1. CoPt(001) surface [P4/nmm], 14.4 Å film: HSE06 hybrid DFT (remark: doubtful: the cells may be in different spin or electronic states, so their differences needn't come from the stated change) density of states within about 0.2 eV of the Fermi level 0.344 states/eV per atom, spin polarisation near the Fermi level -29.63 %, largest spin moment on one atom 2.270 μB
2. PdNi2Al3 [P4/mmm], (101) surface, 8.3 Å film: r2SCAN meta-GGA density of states within about 0.2 eV of the Fermi level 0.515 states/eV per atom
3. ZrNi2Si2 [I4/mmm], (100) surface, 9.3 Å film: r2SCAN+rVV10 density of states within about 0.2 eV of the Fermi level 0.666 states/eV per atom
4. Ti2Au2C(10-11) surface [R-3m], 5.2 Å film: r2SCAN meta-GGA density of states within about 0.2 eV of the Fermi level 0.454 states/eV per atom
5. CuSn2(100) surface [Pnma], 10.7 Å film: r2SCAN+SOC density of states within about 0.2 eV of the Fermi level 0.395 states/eV per atom
6. La2Ni3Si2 [C2/m], (110) surface, 10.4 Å film: HISS+SOC density of states within about 0.2 eV of the Fermi level 0.403 states/eV per atom
7. Au2Cu3(001) surface [Immm], 14.6 Å film: HSE06 hybrid DFT density of states within about 0.2 eV of the Fermi level 0.228 states/eV per atom
8. RhPdZnGa [P4mm]: HSE12 density of states within about 0.2 eV of the Fermi level 0.208 states/eV per atom, mean Fermi velocity 8.777 10⁵ m/s
9. pentacopper silicide [P-62m]: vdW-DF3-opt2 density of states within about 0.2 eV of the Fermi level 0.320 states/eV per atom
10. La6AlSb2 [P-62m], (10-10) surface, 14.7 Å film: r2SCAN meta-GGA density of states within about 0.2 eV of the Fermi level 1.409 states/eV per atom
11. HfAuN(100) surface [Pmmn], 9.2 Å film: MVS density of states within about 0.2 eV of the Fermi level 0.198 states/eV per atom
12. FeW3(110) surface [Fm-3m], 8.7 Å film: rVV10 density of states within about 0.2 eV of the Fermi level 1.040 states/eV per atom, spin polarisation near the Fermi level -0.29 %, largest spin moment on one atom 1.836 μB
13. V2NiCu(110) surface [P4/mmm], 8.8 Å film: r2SCAN+rVV10 density of states within about 0.2 eV of the Fermi level 1.022 states/eV per atom
14. Au4CuGa(010) surface [Cmmm], 5.4 Å film: vdW-DF-C09 density of states within about 0.2 eV of the Fermi level 0.301 states/eV per atom
15. LaAu4AgGa2(11-20) surface [R-3m], 6.7 Å film: GGA-PBEsol density of states within about 0.2 eV of the Fermi level 0.406 states/eV per atom
16. TiVC(11-20) surface [R3m], 4.5 Å film: v2-sregTM density of states within about 0.2 eV of the Fermi level 0.913 states/eV per atom
17. TiPt4 [Imma], (001) surface, 14.0 Å film: HISS density of states within about 0.2 eV of the Fermi level 0.486 states/eV per atom
18. CoPtCu4(10-10) surface [P-3m1], 9.0 Å film: DFT-LDA density of states within about 0.2 eV of the Fermi level 0.724 states/eV per atom, spin polarisation near the Fermi level -40.44 %, largest spin moment on one atom 1.585 μB
19. Sc6Sb3AsSe2(010) surface [C2/m], 11.8 Å film: GGA-PBEsol density of states within about 0.2 eV of the Fermi level 0.495 states/eV per atom
20. Mg2YCu2Ge2(11-20) surface [R-3m], 4.2 Å film: HSE06 hybrid DFT density of states within about 0.2 eV of the Fermi level 0.458 states/eV per atom
21. Pd3Ge4 [R-3m]: GGA-PBEsol density of states within about 0.2 eV of the Fermi level 0.378 states/eV per atom, shear modulus (Hill average) 29.65 GPa, Young's modulus (Hill average) 82.48 GPa, elastic constant C11 151.1 GPa, elastic constant C12 120.0 GPa, elastic constant C13 92.63 GPa
22. CaLa2O2, slab model of the (101) surface, about 12 Å thick (on the ordered crystal's own axes): GGA-PBEsol density of states within about 0.2 eV of the Fermi level 0.992 states/eV per atom
23. MgPdF4, slab model of the (010) surface, about 13 Å thick ({110} on the underlying tetragonal axes): GGA-PBEsol density of states within about 0.2 eV of the Fermi level 0.694 states/eV per atom
24. Ca2Pd3Sb2 [C2/m], (100) surface, 9.9 Å film: optB88-vdW density of states within about 0.2 eV of the Fermi level 0.509 states/eV per atom
25. Sc6Zr2Ag [P-62m]: HSE06 hybrid DFT density of states within about 0.2 eV of the Fermi level 0.944 states/eV per atom
26. CaMg2Zn9(100) surface [C2/m], 4.2 Å film: HSE06 hybrid DFT (remark: doubtful) density of states within about 0.2 eV of the Fermi level 0.376 states/eV per atom
27. BaNi2Si(10-10) surface [P63/mmc], 13.9 Å film: r2SCAN meta-GGA density of states within about 0.2 eV of the Fermi level 0.719 states/eV per atom
28. V7Ru5(010) surface [Cmmm], 12.6 Å film: DFT-LDA density of states within about 0.2 eV of the Fermi level 0.899 states/eV per atom
29. Ir3Ni(110) surface [Pmmm], 8.7 Å film: DFT-LDA density of states within about 0.2 eV of the Fermi level 1.300 states/eV per atom
30. tetragonal rutile vanadium dioxide(001) surface, 7.0 Å film: DFT-LDA density of states within about 0.2 eV of the Fermi level 0.658 states/eV per atom, spin polarisation near the Fermi level 46.87 %, largest spin moment on one atom 0.759 μB
31. Ta3Au(110) surface [P4/mmm], 4.8 Å film: HSE06 hybrid DFT density of states within about 0.2 eV of the Fermi level 0.626 states/eV per atom
32. Mg3PtAu2(110) surface [P4/mmm], 9.0 Å film: DFT-LDA (remark: doubtful) density of states within about 0.2 eV of the Fermi level 0.409 states/eV per atom